Computed values

Within G0W0@ωB97X-D3(BJ)//ωB97X-D3(BJ), gaseous Fe(acac) (name: (acetylacetonato)iron) (remark: not checked against measurements; a ground state's spin is unsure) is found to have a BE of occupied level 13 (levels counted from the highest, degeneracies grouped) of 13.1 eV, a BE of occupied level 14 (levels counted from the highest, degeneracies grouped) of 13.3 eV, a BE of occupied level 15 (levels counted from the highest, degeneracies grouped) of 13.8 eV, a BE of occupied level 16 (levels counted from the highest, degeneracies grouped) of 13.9 eV, a BE of occupied level 17 (levels counted from the highest, degeneracies grouped) of 14.0 eV and a BE of occupied level 18 (levels counted from the highest, degeneracies grouped) of 14.3 eV. gaseous MoOCl(OMe) (name: chloro(methoxo)oxomolybdenum) was studied in G0W0@ωB97X-D3(BJ)//ωB97X-D3(BJ) (remark: not checked against measurements), where its BE of occupied level 13 (levels counted from the highest, degeneracies grouped) equals 16.7 eV, its BE of occupied level 14 (levels counted from the highest, degeneracies grouped) equals 22.8 eV, its BE of occupied level 15 (levels counted from the highest, degeneracies grouped) equals 24.2 eV, its BE of occupied level 16 (levels counted from the highest, degeneracies grouped) equals 28.1 eV and its BE of occupied level 17 (levels counted from the highest, degeneracies grouped) equals 31.2 eV.